Computed values

orthorhombic C5H5BrClN (Pca2_1, orthorhombic), at 1.5 GPa by DFT-LDA → electron effective mass 2.68 m0
monoclinic Mn2Cu2TeO6 (C2/m, monoclinic) by r2SCAN meta-GGA (remark: not the ground state) → formation energy per atom -1.21 eV per atom
triclinic C5H4N2O3S2 (P-1, triclinic), at 1 GPa by HSE12s → calculated E_gap 2.94 eV
tetragonal GaCd2LiS4 (I-4, tetragonal), +4.5% biaxial strain in the (001) plane by GGA-PBEsol → calculated Eg (direct) 1.530 eV
B8 baria, at 16 GPa by r2SCAN meta-GGA → calculated E_gap 2.76 eV [lab value: BaO (Fm-3m) at ambient pressure: band gap = 3.9 eV]
cubic Ni7Re (Fm-3m, cubic) by DFT-LDA (remark: doubtful: it includes the strain energy of another functional's geometry) → formation energy per atom 0.06 eV per atom
cubic Cu3SrGe4O12 (Im-3, cubic) by B3PW91 → calculated E_gap 3.77 eV
Na4Au2I5Cl (C2/m) by SevenNet-l3i5 (machine-learned potential) → mean atomic volume 31.7 Å³/atom
monoclinic AlLaBaS4 (P2_1/m, monoclinic) by PET-MAD-S 1.6 (machine-learned potential) → formation energy per atom -2.15 eV per atom
tetragonal In8AuAg3 (I4_122, tetragonal) by BEEF-vdW (remark: doubtful) → density of states N(E) averaged over approximately EF ± 0.4 eV 0.364 states/eV per atom
orthorhombic Zn2Cd5Se3Te4 (Imm2, orthorhombic) by DFT-LDA → calculated E_gap 0.00 eV
monoclinic C16Co3CrNO14 (P2_1/m, monoclinic), at 6 GPa by r²SCAN+rVV10 → mean atomic volume 11.9 Å³/atom
WRu2Al8 (C2/m) by optPBE-vdW → density of states N(E) averaged over approximately EF ± 0.4 eV 0.436 states/eV per atom
tetragonal ZnMnZr2 (P4/mmm, tetragonal) by PET-OMat-S (machine-learned potential) (remark: without LO-TO splitting) → ω_max(Γ) 251 cm^-1
ZrPtS4 (P2/m) by TASK (remark: doubtful) → directionally averaged hole effective mass (harmonic mean) 0.705 m0
rhombohedral Ti2YLiO6 (R3, rhombohedral), on the lattice of LiScTi2O6 by r2SCAN meta-GGA (remark: doubtful) → electron effective mass 2.28 m0
monoclinic Sn2Cd3Se3TeS (Cm, monoclinic), on the lattice of Cd3Zn2Se3TeS by r2SCAN meta-GGA (remark: doubtful: a control may not isolate what it is meant to, or may not be quite as described) → calculated Eg (direct) 1.283 eV
ZrNbInC (P-3m1) by MACE-MPA-0 (machine-learned potential) → mean atomic volume 17.3 Å³/atom
monoclinic Al3GaInSb5 (Cm, monoclinic), +0.8% biaxial strain in the (001) plane by r2SCAN meta-GGA → longest In bond length in the first coordination shell 2.838 Å, strain component in the direction normal to (001) -0.709 %
tetragonal ordered In0.75Ga0.25Lu (P4/mmm, tetragonal) by r2SCAN meta-GGA → theoretical density 9.751 g/cm^3, mean nearest-neighbour distance 3.147 Å, lattice constant a 3.334 Å, c lattice constant 17.07 Å, mean first-shell distance at the In site 3.371 Å
rhombohedral AlGaInScS6 (R3, rhombohedral) by SevenNet-0+D3(BJ) (machine-learned potential) → lowest Γ-point phonon frequency excluding acoustic modes (imaginary reported as negative) 59.80 cm^-1
trigonal V3S2Se4 (P3m1, trigonal) by LDA (VWN) → magnetic moment 0.20 μ_B/atom
cubic CoMn2Cr (Fm-3m, cubic) by r2SCAN meta-GGA (remark: doubtful) → mean atomic volume 13.2 Å³/atom
tetragonal RhIr3Nd2Ge4 (P-4m2, tetragonal), at 5 GPa by r2SCAN meta-GGA → lattice constant a 4.219 Å, c lattice constant 9.985 Å, theoretical density 11.76 g/cm^3, mean nearest-neighbour distance 2.595 Å, mean Nd-site bond distance (CN = 16) 3.243 Å